DFT results

H-passivated Si(100)-2×1 surface made up of H–Si–Si–H dimers, band of the Si-H stretch of SiH bonded to three Si (3 modes per cell) at the reacting site before the step Si-H* + Hf(NEtMe)4 → Si-Hf(NEtMe)3* + HNEtMe, slab model with a cell area of 1.2 nm² | rev-vdW-DF2 | harmonic wavenumber (intensity-weighted mean) 2081 cm-1
OH-terminated amorphous SiO2 (4.1 OH nm⁻²), band of the symmetric N-C stretch of CH3 bonded to N (mixed with the rock of CH3 bonded to N; one mode per cell) at the reacting site after the step O-H* + SiMe3(NMe2) → O-SiMe2(NMe2)* + CH4, slab model with a cell area of 1.5 nm² | GGA-PBEsol (remark: such values missed their lab check in r2SCAN+rVV10; one small patch, and a learned potential made the glass; the product may have lower forms) | harmonic wavenumber 920 cm-1
4H-SiC (P63mc), Cl on C's site next to P on C's site, 4H polytype, charge -1, C1 symmetry, local vibrational mode: the highest of 2, in a phonon gap | HSE06 at r2SCAN's lattice (remark: its lab check passed, but had no case like this) | harmonic wavenumber 665 cm-1
β-Si3N4 (P63/m), N on Si's site, charge +1, Cs symmetry, local vibrational mode: the only one, mostly of atoms other than the defect's N, in a phonon gap | r²SCAN (remark: its lab check passed, but had no case like this) | harmonic wavenumber 806 cm-1
monoclinic HfO2 (P21/c), Si on Hf's site next to interstitial O, charge 0, at a 4-fold site of O, C1 symmetry, local vibrational mode: the highest of 2, mainly a stretch of O-O | HSE06 at r2SCAN's lattice (remark: its lab check passed, but had no case like this) | harmonic wavenumber 1087 cm-1